Within HSE06@PBE, AlGaN2 (No. 156) is found to have a calculated minimum direct band gap of 4.093 eV. Sr2NiH5 (No. 107) was studied in HSE06 hybrid DFT (remark: doubtful: it includes the strain energy of another functional's geometry), where its formation energy equals -0.48 eV/atom. Within PET-MAD-S 1.6 (machine-learned potential), Ga2Se2S3 (No. 8) is found to have a G_VRH of 22.76 GPa, a VRH-averaged elastic modulus E of 52.02 GPa, a highest Γ-point phonon frequency of the simulation cell of 386.6 1/cm, a νH of 0.143, a speed of sound (longitudinal, polycrystalline) of 3.683 km/s and a transverse sound velocity vt of the polycrystalline aggregate of 2.378 km/s. Cs5CuBi2 (No. 166) was studied in PET-OMat-S (machine-learned potential), where its G_VRH equals 3.94 GPa, its VRH-averaged elastic modulus E equals 10.48 GPa, its C11 equals 18.36 GPa, its C12 equals 9.16 GPa, its C13 equals 3.02 GPa and its C33 equals 26.36 GPa. Within r2SCAN-L, Ga3Al4P6As (R3m) is found to have a calculated largest spacing between adjacent energy levels near the Fermi level of 1.432 eV and a calculated energy of the lowest unoccupied state relative to the highest occupied state of 1.432 eV. Within r2SCAN+D3(BJ), a nanosheet of UB2O6 (No. 15) (N = 2 layers) is found to have a calculated energy gap of 2.85 eV. Zr substituting for Hf (next to 12 Al, 1 Hf and 3 Ti) in Hf3TiAl8 (R3m) (1 in 12) was studied in PET-OMat-S (machine-learned potential), where its substitution energy E_sub equals -0.30 eV. Within rev-vdW-DF2, the (010) surface plane of Cd2HgS2Se (No. 44) (8.4 Å thick film) (remark: doubtful: it includes the strain energy of another functional's geometry) is found to have a surface energy γ of 0.40 J/m^2. A neutral Te vacancy (3-fold site) in Ag2Te2Se (P-1) (30-atom cell, from the pure elements) was studied in PET-MAD-S 1.6 (machine-learned potential), where its formation enthalpy equals 0.63 eV. A neutral Sb-on-Ni antisite (site 1 of 2) in Ni6InSb (P-6m2) (24-atom cell, from the pure elements) was studied in rMS-RPBEl (remark: doubtful: it includes the strain energy of another functional's geometry), where its formation enthalpy equals 1.56 eV. A neutral As vacancy defect (Vac_As) in Ca2Cu2AsSb (No. 187) (supercell size: 24 atoms) was studied in r2SCAN+SOC, where its density of states within about 0.4 eV of the Fermi energy equals 0.184 states/eV per atom. Within r2SCAN meta-GGA, the (100) surface of Ti3MoN2 (C2/m) (8.5 Å film) is found to have a surface energy γ of 1.77 J/m^2. Within HISS+SOC, the (110) surface of Ta3Mn (P4/mmm) (6.6 Å film) is found to have an electron work function of 4.81 eV. A neutral Cd-on-Zn antisite in Cd3ZnTe4 (Pm) (32-atom cell, from the pure elements) was studied in HSE06 hybrid DFT (remark: doubtful: it includes the strain energy of another functional's geometry), where its formation enthalpy equals -0.02 eV. Within DFT (PBEsol), the (100) surface plane of ThPd2Ge2 (No. 139) (6.4 Å thick film) is found to have a density of states within about 0.2 eV of the Fermi energy of 0.620 states/eV per atom. Within HSE06 hybrid DFT, a neutral Sb-on-As antisite in Al6P3AsSb2 (P3m1) (48-atom cell, from the pure elements) is found to have a formation enthalpy of 0.95 eV. A (100) film of Sc2Ni6Si (about 8 Å thick (on the ordered crystal's own axes), with Co for the outermost Ni) was studied in DFT (PBEsol), where its mean nearest-neighbour distance equals 2.345 Å, its height difference Δz between the highest and lowest atoms equals 6.580 Å and its substituent–host NN distance in the slab equals 2.232 Å. CrCdO6I (No. 149) was studied in PET-OMat-S (machine-learned potential) (remark: not the ground state), where its G_VRH equals 46.86 GPa, its VRH-averaged elastic modulus E equals 122.6 GPa, its C11 equals 234.5 GPa, its C12 equals 101.6 GPa, its C13 equals 58.89 GPa and its C33 equals 122.2 GPa. The (110) surface plane of Ni3Fe (No. 123) (3.5 Å thick film) was studied in HSE12s (remark: doubtful), where its electron work function equals 4.31 eV. The (001) surface plane of WIr8 (No. 139) (5.8 Å thick film) was studied in HSE06 hybrid DFT (remark: doubtful: it includes the strain energy of another functional's geometry), where its surface energy γ equals 3.70 J/m^2. Within PET-OMat-S (machine-learned potential), neutral Te on the As site (Te_As) in Sc3As2Te (No. 139) (vs. pure elements, 30 atoms/cell) is found to have a formation enthalpy of 0.24 eV. Within DFT (PBEsol), Nb5Mo4Cu (No. 123) is found to have a lowest optical-branch frequency at the BZ center (negative for an imaginary mode) of 52.41 1/cm. The neutral Se self-interstitial (Se_i) in HgZnC4N4Se4 (No. 1) (vs. pure elements, 28 atoms/cell) was studied in PET-OMat-S (machine-learned potential), where its formation enthalpy equals 0.91 eV. The (100) surface plane of Zn2SnSiAs4 (No. 121) (8.5 Å thick film) was studied in HISS, where its CBM depth below vacuum equals 4.79 eV. Within DFT (PBEsol), CaYPd4Al2 (No. 187) is found to have a density of states within about 0.4 eV of the Fermi energy of 0.506 states/eV per atom. PtPd5 (No. 12) was studied in EAM (force field), where its G_VRH equals 59.24 GPa, its VRH-averaged elastic modulus E equals 162.3 GPa, its νH equals 0.370, its speed of sound (longitudinal, polycrystalline) equals 4.562 km/s, its transverse sound velocity vt of the polycrystalline aggregate equals 2.074 km/s and its θD from elastic constants equals 284.7 K. Within rev-vdW-DF2, the (100) surface plane of Pd7SnGe2 (No. 139) (8.0 Å thick film) is found to have a density of states within about 0.2 eV of the Fermi energy of 0.450 states/eV per atom. Within r2SCAN meta-GGA, an Al dopant on an As site (Al_As) in Cu3AsTe4 (No. 31) (sublattice concentration 1/4) is found to have a substitution energy E_sub of -1.69 eV. Lu substituting for Sc in K2ScRuO6 (Fm-3m) (1 in 4) was studied in PET-OMAD-S (machine-learned potential), where its substitution energy E_sub equals 2.37 eV. Within r2SCAN meta-GGA, the (10-10) surface plane of CaCuAs (No. 189) (5.8 Å thick film) is found to have a calculated energy gap of 0.00 eV. An Ag dopant on a Pt site (Ag_Pt) (next to 1 Mg and 11 Pt) in MgPt8 (No. 139) (sublattice concentration 1/24) was studied in SOGGA (remark: doubtful: it includes the strain energy of another functional's geometry), where its substitution energy E_sub equals 0.51 eV. Within r2SCAN meta-GGA, Nb4WMo5 (No. 123) is found to have a formation energy of -0.12 eV/atom.